Calculated properties

the reaction ScCp3* → Sc(cyclo[CCHCHCHCH])Cp2* + H* on Al/Sc-terminated Al3Sc(111) by rev-vdW-DF2 (remark: a lower path, on which other bonds change too, may exist) -> C-H distance in the transition state (breaking bond) 1.72 Å, magnitude of the transition state's imaginary frequency (rigid slab) 650 cm-1, net Bader charge on the adsorbate in the transition state -1.09 e, zero-point correction to the forward barrier -0.20 eV
interstitial hydrogen in amorphous gallium zinc oxide (Ga:Zn = 1:2), mean over 7 sites with 1 Ga + 1 Zn around the hydroxyl's O by HSE06 hybrid DFT (remark: a learned potential made the glass; not checked against measurements) -> lowest single-hop barrier (charge +1, the proton moves to another O) 0.68 eV
gas-phase dissociative ionization e⁻ + ZrEtCl2 → ZrEtCl⁺ + Cl + 2 e⁻ by r²SCAN-D4//ωB97X-D3(BJ) (remark: not checked against measurements) -> thermochemical threshold energy at 0 K 11.73 eV
cadmium selenide (CdSe) [P63mc], cubic stacking band of 4 layers on (0001), both faces together by HSE06 on r²SCAN geometries (remark: not checked against measurements) -> fault energy 2.0 mJ/m²
amorphous Al2O3 surface with an F coverage of 7.2 nm⁻², reaction AlH* + F* + SiH4(g) → AlH2* + SiH3F(g) at a top Al atom (originally bonded to 2 O and 2 F), 1.11 nm² cell by RPBE//r²SCAN+rVV10 (remark: not checked against measurements; a state may be metastable; one patch of a glass that a learned potential made; the surface is metastable, as it has a lower form) -> reaction energy of the ligand's uptake 0.82 eV
HNMe2 adsorbed on bare Cu2O(111), coverage 0.81 per nm², intact by r²SCAN+rVV10 -> deformation energy of the surface 0.44 eV, deformation energy of the adsorbate 0.04 eV, interaction energy of the deformed adsorbate and surface -2.36 eV, nonlocal dispersion term of the adsorption energy -0.30 eV
a-In–Ga–Zn–O with cation ratio In:Ga:Zn = 1:3:2, O atom (bonded to 2 Ga and 1 Zn at 1.82 to 1.96 Å), defect-free, quenched sample 7 by LAK on r²SCAN geometries (remark: such values missed their lab check; a learned potential made the glass) -> quadrupole coupling C_Q of ¹⁷O 5.46 MHz
acac* + H2O* → Hacac* + OH* on Ir(211), Hacac: acetylacetone (enol), acac: acetylacetonate by r²SCAN+rVV10//rev-vdW-DF2 (remark: the same calculation in rev-vdW-DF2 missed its lab check) -> activation barrier from the separately adsorbed reactants 0.31 eV
a-In–Ga–Zn–O with cation ratio In:Ga:Zn = 3:1:2, O atom (bonded to 1 In, 1 Ga and 2 Zn; 3.91 Å from the defect) at an O vacancy (charge 0; the missing O was bonded to 2 In, 1 Ga and 1 Zn; nearest metals Ga at 1.5 Å, In at 1.9 Å, Zn at 2.0 Å, In at 2.6 Å and Ga at 3.0 Å) by HSE06 on r²SCAN geometries (remark: such values missed their lab check; a learned potential made the glass) -> quadrupole coupling C_Q of ¹⁷O 3.68 MHz
elementary step OCHC(O)O* + * → CHC(O)O* + O* on Cu(111) by harmonic transition-state theory on rev-vdW-DF2 (remark: this method missed its lab check on barriers) -> log10 of the forward rate constant in s⁻¹ (200 °C) -6.9, log10 of the forward rate constant in s⁻¹ (300 °C) -3.6, log10 of the forward rate constant in s⁻¹ (400 °C) -1.3, log10 of the backward rate constant in s⁻¹ (300 °C, per site at unit coverages) 5.5
gaseous AlH2(NEtMe)⁻, doublet, anion of: (ethylmethylamido)dihydridoaluminium by ωB97X-D3(BJ) (remark: the ion is at best metastable) -> zero-point energy 3.315 eV
a-SiO2 (4.1 OH/nm²), band of the skeletal bend at CH bonded to two C (mixed with the skeletal bend at C bonded to two C and Si; the 3rd highest in wavenumber of 3 such; one mode per cell) at the reacting site after the step O-H* + SiPh(OMe)3 → O-SiPh(OMe)2* + MeOH, 1.5 nm² cell by r²SCAN+rVV10 (remark: such values missed their lab check in r2SCAN+rVV10; one small patch, and a learned potential made the glass; the product may have lower forms) -> harmonic wavenumber 402 cm-1, harmonic wavenumber with D in place of H 349 cm-1
the gas-phase dissociative electron attachment e⁻ + TiF4(CO) → TiF3(CO) + F⁻ by r²SCAN-D4//ωB97X-D3(BJ) (remark: not checked against measurements) -> thermochemical threshold energy at 0 K 2.36 eV
HF adsorbed at the bare (10-10) facet of GaN, coverage 1.01 per nm², reacted: split into F (on Ga) and H (on N), 1 F-H bond opened by r²SCAN+rVV10 -> nonlocal dispersion term of the adsorption energy -0.07 eV
bare TiN(100) against amorphous SiO2 terminated by 4.1 OH per nm², initial uptake of MoCl5 after the inhibitor butanethiol (100 Pa; a layer with a one-molecule gap in each cell wherever it stays), precursor at 10 Pa by transition-state theory on rev-vdW-DF2//r²SCAN+rVV10 (no better than guessing on published processes) (remark: this method missed its lab check on sticking probabilities; first steps on ideal surfaces, not a film's selectivity; one patch of a glass that a learned potential made; the limits are for a further step that takes 1 s or no time; the slab has a lower form; this approach missed its lab check on selectivity; uptake on SiO2 may be too low; uptake on TiN(100) is rough) -> lower limit of log10 of the uptake rate on TiN(100) over that on SiO2 (250 °C) -9.6, lower limit of log10 of the uptake rate on TiN(100) over that on SiO2 (400 °C) -7.6, lower limit of log10 of the uptake rate on TiN(100) over that on SiO2 (550 °C) -6.2, upper limit of log10 of the uptake rate on TiN(100) over that on SiO2 (250 °C) -4.2, upper limit of log10 of the uptake rate on TiN(100) over that on SiO2 (400 °C) -3.3, upper limit of log10 of the uptake rate on TiN(100) over that on SiO2 (550 °C) -2.8
underdense amorphous InGaZnO4 of density 4.75 g/cm³, In atom (neighbours O at 2.00, 2.06, 2.09 and 2.13 Å; nearest metal In at 3.26 Å; 2.4 Å from the defect) at an O vacancy (charge +2; the missing O was bonded to 3 In and 1 Ga; nearest metals In at 2.4 Å, In at 2.6 Å, Ga at 2.7 Å, In at 3.0 Å and Zn at 3.6 Å) by LAK on r²SCAN geometries (remark: such values missed their lab check, which had only other elements; a learned potential made the glass; the structure isn't a minimum in HSE06; includes a lasting rearrangement of the glass) -> quadrupole coupling C_Q of ¹¹⁵In -269 MHz, field-gradient asymmetry η 0.56